3C-CSi (F-43m, no. 216), lead-for-silicon substitution (Pb_{Si}), atoms exchanged with reservoirs of the pure elements
functional: rev-vdW-DF2 with HSE06 band edges
remark: not converged with the cell's size; not checked against measurements
E_form (E_F at midgap): 5.02 eV
q minimizing the formation energy E_f(q) at E_F = E_g/2 above the VBM: 0.00 e

alpha-AlF₃ (R-3c, no. 167), interstitial copper (Cuᵢ), atoms exchanged with reservoirs of the pure elements
functional: rev-vdW-DF2 with HSE06 band edges
remark: a lower state may be missing; not checked against measurements
E_form (E_F at midgap): 2.42 eV
q minimizing the formation energy E_f(q) at E_F = E_g/2 above the VBM: 1 e

2H-S₂W (P6₃/mmc, no. 194), interstitial iron (Feᵢ), atoms exchanged with reservoirs of the pure elements
functional: DFT-HSE06
remark: a lower state may be missing; a hybrid suits this metal reservoir poorly; not checked against measurements
E_form (E_F at midgap): 1.79 eV
q minimizing the formation energy E_f(q) at E_F = E_g/2 above the VBM: 1 e
formation energy at the VBM for charge state +2: 0.77 eV
formation energy at the VBM for charge state +1: 1.00 eV
formation energy at the VBM for charge state 0: 2.35 eV

cubic O₃SrTi, antimony-for-strontium substitution (Sb_{Sr}), atoms exchanged with reservoirs of the pure elements
functional: rev-vdW-DF2 with HSE06 band edges
remark: not checked against measurements
E_form (E_F at midgap): 4.39 eV
q minimizing the formation energy E_f(q) at E_F = E_g/2 above the VBM: 1 e